Computed values

- TaSiCSn [Pmm2, orthorhombic], -0.8% isotropic strain within the (001) plane: GGA-PBE volume 17.0 Å^3/atom
- LiNbO3-type ZnTiO3 [R3c]: GGA-PBEsol formation enthalpy -2.45 eV/atom [experimental value: ZnTiO3 (R-3): formation enthalpy = -309.1 kcal/mol (298 K)]
- L12 PdAu3 [Pm-3m], +3% uniaxial strain along [001]: WC DOS within ~0.2 eV of EF 0.330 states/eV per atom
- InSn [P6₃/mmc, hexagonal]: revPBE (remark: doubtful) mean Fermi speed 9.756 10⁵ m/s, energy relative to the Cmme phase 77.94 meV/atom
- NaCuS [P4/nmm], +3% biaxial strain in the (001) plane: r²SCAN mh* (harmonic average over directions) 0.552 m0, energy relative to the unstrained structure 8.095 meV/atom, mean in-plane normal stress in the tension-positive convention 2.538 GPa
- AlB2-type ScB₂ [P6/mmm, hexagonal], pressurized to 6 GPa: LDA DOS within ~0.2 eV of EF 0.296 states/eV per atom, mean Fermi speed 6.142 10⁵ m/s
- Ti₃NbCo₈ [P-4m2, tetragonal], -1% strain applied along the [110] axis: PET-OMat-S (machine-learned potential) energy relative to the unstrained structure 0.813 meV/atom, axial stress under uniaxial loading (tensile positive) -2.120 GPa
- D03 Cu3Al [Fm-3m], on the lattice of Ni3Al: r²SCAN DOS within ~0.2 eV of EF 0.244 states/eV per atom, mean Fermi speed 12.50 10⁵ m/s
- MnFeAs [P4/nmm, tetragonal], +1% isotropic strain within the (001) plane: GGA-PBE DOS within ~0.4 eV of EF 0.735 states/eV per atom, maximum atom-resolved spin moment 3.133 μ_B [experimental value: unstrained MnFeAs (Cu2Sb type, P4/nmm): ordered moment = 3.6 μB (for Mn, M(II) site, mainly Mn)]
- TiSiO₄ [Cmmm, orthorhombic]: HSE calculated min. direct gap 2.696 eV
- AlBi₂FeO₆ [C2/m, monoclinic]: GGA-PBEsol total magnetic moment per atom 0.23 μB/atom
- Y₃GaN₄ [R-3m, rhombohedral]: GGA-PBEsol C33 331.9 GPa, C44 81.24 GPa, ν_VRH 0.320, vL (polycrystal) 6.612 km s⁻¹, polycrystalline transverse sound velocity 3.402 km s⁻¹, θD from the mean sound velocity 481.8 K
- MnBi2P2I2 [R-3m], -1% biaxial strain in the (0001) plane: rev-vdW-DF2 volume 27.3 Å^3/atom
- Ge₉Si [I-4m2, tetragonal], +0.75% shear deformation between [100] and [001]: PET-OMAD-S (machine-learned potential) energy relative to the unstrained structure 0.226 meV/atom, shear stress 0.407 GPa
- Fe₂Ga₃Al₃ [P2/m, monoclinic]: PET-OMat-S (machine-learned potential) shear modulus (VRH average) 71.57 GPa, Hill-averaged Young's modulus 176.5 GPa, ν_VRH 0.233, vL (polycrystal) 6.259 km s⁻¹, polycrystalline transverse sound velocity 3.692 km s⁻¹, θD from the mean sound velocity 484.5 K
- WSnTe₄ [P-6m2, hexagonal]: LDA DOS within ~0.2 eV of EF 0.369 states/eV per atom
- Ba₂La₂MnO₆ [I4/mmm, tetragonal], -1% strain applied along the [110] axis: GGA-PBEsol lattice parameter a 3.764 Å, unit-cell edge length c 25.44 Å, D_calc 6.481 g/cc, mean distance to the closest neighbouring atom 2.262 Å, minimum distance from Mn to its nearest neighbors 1.882 Å, distance from manganese to the furthest atom in its first coordination sphere 1.882 Å
- RuNi₂AgAl₄ [R-3m, rhombohedral], +2.4% isotropic strain within the (0001) plane: PET-OMat-S (machine-learned potential) energy relative to the unstrained structure 13.47 meV/atom, mean in-plane normal stress in the tension-positive convention 6.478 GPa
- WMoRu₆ [P-6m2, hexagonal], +2% isotropic strain within the (0001) plane: GGA-PBEsol lattice parameter a 5.548 Å, unit-cell edge length c 4.262 Å, D_calc 12.95 g/cc, mean distance to the closest neighbouring atom 2.664 Å, minimum distance from W to its nearest neighbors 2.667 Å, distance from tungsten to the furthest atom in its first coordination sphere 2.774 Å
- In4GaP5 [Cm]: PET-OMat-S+D3(BJ) (machine-learned potential) B0 67 GPa
- CaZnO₂ [Cmmm, orthorhombic]: MACE-MPA-0 (machine-learned potential) (remark: without LO-TO splitting) top zone-centre optical mode 525 cm^-1
- KYPt₂Sb₂ [Pmm2, orthorhombic]: PET-MAD-S 1.6 (machine-learned potential) formation enthalpy -0.79 eV/atom
- AuCuFe₂As₂ [P-4m2, tetragonal]: GGA-PBE volume 15.2 Å^3/atom
- Ba2RuMnBi4 [I-4m2]: GGA-PBE (remark: doubtful) lattice parameter a 4.604 Å, unit-cell edge length c 23.55 Å, D_calc 8.424 g/cc, mean distance to the closest neighbouring atom 3.063 Å, minimum distance from Bi to its nearest neighbors 2.692 Å, distance from bismuth to the furthest atom in its first coordination sphere 3.256 Å